Sr-Ni-In compound SrNi3In2 (space group P6/mmm), (30-31) surface plane / r2SCAN meta-GGA / adsorption energy of intact CO (r²SCAN): -2.28 eV
Nb5As2Se2 (10-1) surface (space group C2/m) / r2SCAN meta-GGA / adsorption energy of intact CO (r²SCAN): -1.33 eV
Zr3AsSe (013) surface (space group Pnma) / r2SCAN meta-GGA / adsorption energy of intact CO (r²SCAN): -2.40 eV